- Ti2Zn3N4 [I4/mmm]: r²SCAN mass density 6.16 g/cm3, energy above the convex hull of competing phases 239 meV atom⁻¹, E_coh 4.37 eV per atom, density of states at the Fermi level 0.45 per eV per atom
- iron(II) sulfide [Fmmm]: r²SCAN mass density 3.86 g/cm3, energy above the convex hull of competing phases -41 meV atom⁻¹, E_coh 4.36 eV per atom; vs measured: FeS (phase not stated): cohesive energy 792 kJ/mol, or 4.1 eV per atom (heats of formation); FeS (troilite, P-62c): density 4.84 g/cm³
- FeMn2B4 [Pmmm]: r²SCAN mass density 6.19 g/cm3, energy above the convex hull of competing phases 27 meV atom⁻¹, E_coh 5.47 eV per atom, density of states at the Fermi level 0.34 per eV per atom
- In6RhFe [Pmn21]: PBEsol magnetic moment per atom 0.1 μB per atom
- full-Heusler Fe2TiGe [Fm-3m], (110) surface, no spin: r²SCAN E_vac − E_F 4.4 eV
- Cs3SI [Pnma]: r²SCAN bulk elastic modulus 10 GPa
- Fe2NiSiO6 [Pnma]: r2SCAN+U mass density 4.63 g/cm3, energy above the convex hull of competing phases 97 meV atom⁻¹
- CrPoBr [P21/m]: r2SCAN+rVV10 maximum local magnetic moment 3.34 μ_B, saturation magnetization 0.00 T, energetic preference for ferromagnetism over the lowest-lying alternative ordering -43 meV per magnetic atom
- LaGeP2 [P1]: r2SCAN+rVV10 mass density 5.08 g/cm3, energy above the convex hull of competing phases 59 meV atom⁻¹
- GaInLi2Se4 [I-4], (101) face: r2SCAN+rVV10 surface energy 0.6 J/m^2
- Mn2Li6O5F3 [Cc]: r2SCAN+U largest altermagnetic band splitting 1.26 eV, average altermagnetic spin splitting 0.436 eV, E(lowest non-altermagnetic order) − E(lowest altermagnetic order) 7.5 meV per magnetic atom
- Ag3LuBr6 [C2/m]: r2SCAN+rVV10 mass density 5.96 g/cm3, energy above the convex hull of competing phases 33 meV atom⁻¹, E_coh 3.35 eV per atom
- LaMoN3 [Pna21], (010) surface: r²SCAN surface energy 1.3 J/m^2
- vanadium dioxide [C2/c]: r²SCAN heat of formation -2.6 eV per atom; vs measured: V2O4 (α, P21/c): formation enthalpy -341.1 kcal/mol, or -2.465 eV/atom (298 K)
- Er4MgCo [F-43m], (311) surface, no spin: r²SCAN surface energy 1.2 J/m^2
- Al5Sb4P [P-4m2]: r2SCAN+rVV10 mass density 3.98 g/cm3, energy above the convex hull of competing phases 36 meV atom⁻¹, E_coh 3.64 eV per atom